Simulation summary

| Formula | Case | Theory | Remark | Length of the new Ge-I bond in the product [Å] | Length of the new Ge-H bond in the product [Å] |
|---|---|---|---|---|---|
| Ge(110), with one H on each top Ge atom | etch step (*Ge)(*GeH)2GeI + HI(g) → (*GeH)2GeI2 + *GeH (HI breaking the Ge-Ge back bond), 1.36 nm² cell | r2SCAN+rVV10 | other bonds change too | 2.56 | 1.55 |